compound	case	method	remark	TS Rh···O distance (bond cleavage) [angstrom]	abs(ν_imag) at the TS, rigid slab [cm-1]	transition-state net Bader charge of the adsorbate [e]	ΔZPE‡ (forward) [eV]
reaction Rh(CH3C(O)CHC(CH2)O)(acac)2* → Rh(acac)2* + CH3C(O)CHC(CH2)O* on Rh(111) precovered with 23.5 B per nm²	1.57 nm² cell, acac: acetylacetonate	rev-vdW-DF2	the layer has a lower arrangement that the search missed; the surface itself rearranges; counts from the reactant's rearranged layer; the search may have missed a lower arrangement of the layer	2.61	124	-3.09	-0.07